| Formula | Space group | Case | Theory | Result |
|---|---|---|---|---|
| ordered ZnS₀.₂₅Se₀.₇₅ | No. 38 | - | PBEsol | mean atomic volume 21.6 A^3/atom |
| Ge2 Pt2 Ru5 Si2 | No. 156 | - | PET-OMat-S (machine-learned potential) | polycrystalline shear modulus in the Voigt-Reuss-Hill approximation 27.57 GPa; modulus of elasticity (Hill average) 78.91 GPa; C11 300.2 GPa; C12 199.0 GPa; C13 141.5 GPa; C33 210.8 GPa |
| Pt2Al3 | P-3m1 | +2.4% uniaxial strain along [0001], other dimensions held | PBEsol | calculated E_g 0.00 eV |
| Hf3Pb | Pm-3n | - | HSE06 | calculated E_g 0.00 eV |
| F8 Tl1 V1 | No. 38 | uniaxially strained by +2% along [001], zero transverse strain | PBEsol | electron effective mass m* 0.50 m_0 |
| Pt | R-3m | +2% biaxial strain in the (0001) plane, other dimensions held | PBEsol | D(E) averaged from about 0.2 eV below to about 0.2 eV above E_F 1.999 states/eV per atom; Fermi velocity averaged over the Fermi surface 3.171 10⁵ m/s; strain energy 23.40 meV atom⁻¹; mean biaxial stress (tension positive) 11.28 GPa |
| carbon dioxide (CO₂) | No. 167 | under 4 GPa pressure | r2SCAN+rVV10 | calculated E_g^dir 7.536 eV |
| CuCl2 | P21/c | - | r²SCAN | net magnetic moment μ 0.33 μ_B/atom |